Compound  Space group  Case  Method  Remark  ΔHf [eV atom⁻¹]  experiment
Hf2MoPd  P4/mmm  -  r2SCAN+SOC  doubtful: it includes the strain energy of another functional's geometry  -0.46  -
BaSrZn6In  #156  -  r²SCAN  -  -0.22  -
GaAlNSb  Cc  -  MACE-MPA-0 (machine-learned potential)  -  -0.26  -
TaW2Sn  #40  -  r²SCAN  -  0.16  -
Zr2TiN  #71  -  GGA-PBEsol  -  -1.04  -
Bi2Sb2S3Se3  #26  -  SevenNet-0+D3(BJ) (machine-learned potential)  -  -0.39  -
Hf2TaSe6  #148  -  HSE06+D3(BJ)  doubtful: it includes the strain energy of another functional's geometry  -1.26  -
Mn2GaGe  I4mm  -  MACE-MPA-0 (machine-learned potential)  -  -0.10  -
BeAg2SnS4  #121  -  PET-OMat-S (machine-learned potential)  -  -0.42  -
Ca2LaYGa4Ge4  #12  -  HSE06  -  -0.63  -
BaMgBiH  #129  -  LDA  doubtful: it includes the strain energy of another functional's geometry  -0.71  -
Ag3Br2Cl3  #8  -  TM  doubtful: it includes the strain energy of another functional's geometry  -0.42  -
AgGaSTe  #9  -  MACE-MPA-0 (machine-learned potential)  -  -0.39  -
RuRh3Co2  #156  -  r²SCAN  -  0.07  -
CuBi  Pmma  sheet, 1 layer  r2SCAN+D4+SOC  -  0.18  -
VPtGa  I4mm  -  r2SCAN+SOC  -  -0.47  -
Li4MgCdCo2N4  #6  -  r2SCAN+rVV10  not the ground state  -0.26  -
Sr2Sb2Te  #139  -  r²SCAN  -  -1.20  -
AgCl  #136  -  PET-OMat-S (machine-learned potential)  -  -0.59  AgCl (Fm-3m): formation enthalpy = -127.07 kJ/mol, or -0.65849 eV/atom (298.15 K)
Co2PdNi  #156  -  r²SCAN  -  0.06  -
ordered GaP0.6Sb0.4  #44  -  r2SCAN-L  doubtful: it includes the strain energy of another functional's geometry  -0.34  -
Ta2WMo5N8  #156  -  r²SCAN  -  -0.59  -
Ba2ZnBi2  #72  -  PET-OMat-S (machine-learned potential)  -  -0.73  -
Hf2WTiO8  #44  -  HSE06  doubtful: it includes the strain energy of another functional's geometry  -2.98  -
Cd2Hg2SSe3  P3m1  -  r²SCAN  -  -0.50  -
GaAl2P3  #157  -  GGA-PBEsol  -  -0.52  -
Nb4MnFe5Al2  #38  -  MS1  doubtful: it includes the strain energy of another functional's geometry  -0.26  -
Ni7Li3Cu2  Pmm2  -  MACE-MPA-0 (machine-learned potential)  -  -0.01  -
SrPtWO6  #149  -  HSE06  -  -1.86  -
Mg2Mo3O8  #186  -  GGA-PBEsol  doubtful: a label or description may not fit the structure that was computed  -2.25  -
Ag4AlGa3Te8  #1  -  HSE06  -  -0.37  -
V2WMo2  #166  -  MACE-MPA-0 (machine-learned potential)  -  -0.11  -